Computed values

According to PBEsol, NbRb3SeTe3 (R3m, No. 160) (+2.4% (0001) biaxial strain) has a total energy per atom referenced to zero strain of 2.630 meV per atom and an average in-plane normal stress (+ tensile, − compressive) of 0.426 GPa.
At the r2SCAN level, Pd2Co2SrBa3N2 (Fmmm, No. 69) (remark: doubtful: the cell and its end members may not have kept one structure) shows a ΔE_mix vs. P4/mmm Sr2CoPdN and P4/mmm Ba2CoPdN of 10.84 meV per atom.
At the PBEsol+DMFT level, MnCs2Cl5Br (I4mm, No. 107) shows a largest lasting magnetic moment of any d shell in the paramagnetic regime of 3.275 μ_B and a maximum instantaneous local moment of a d shell of 3.483 μ_B.
At the r2SCAN level, B3N2As (I-4m2, No. 119) shows a wavenumber of the lowest-lying optical phonon at the Brillouin zone centre (negative if imaginary) of 274.2 cm^-1, a mean phonon thermal conductivity κ_ph at a temperature of 300 K of 97.36 W/(m·K), a κ_L perpendicular to c at room temperature of 115.5 W/(m·K) and a mean κ_lat of the monoisotopic crystal at room temperature of 101.0 W/(m·K).
At the LDA level, ZnCd5S4Se2 (Pmm2, No. 25) shows a volume of 24 Å³/atom.
According to vdW-DF2, CdIn2F4 (I4/mmm, No. 139) has a volume of 20 Å³/atom.
At the r2SCAN level, AuZrBeLi (F-43m, No. 216) shows a mean phonon thermal conductivity κ_ph at a temperature of 300 K of 8.827 W/(m·K) and a mean κ_lat of the monoisotopic crystal at room temperature of 9.125 W/(m·K).
At the WC level, KScO2 (P63/mmc) shows a volume of 13 Å³/atom.
At the optPBE-vdW level, Sr4OSe3 (R-3m) shows a hole effective mass m_h* harmonically averaged over directions of 0.497 m_0.
According to PBEsol, AlCsS2 (Ama2, No. 40) has a volume of 33 Å³/atom.
At the PBEsol level, FeFrF6 (R-3, No. 148) shows an E_form of -2.2 eV atom⁻¹.
According to PET-OMat-S (machine-learned potential), ZnCu2Cl4 (I-42m, No. 121) has a Hill-averaged shear modulus G_H of 9.78 GPa, a Hill Young's modulus E_H of 25.60 GPa, a second-order elastic constant C11 of 28.65 GPa, a second-order elastic constant C12 of 16.52 GPa, a second-order elastic constant C13 of 19.86 GPa and a second-order elastic constant C33 of 33.25 GPa.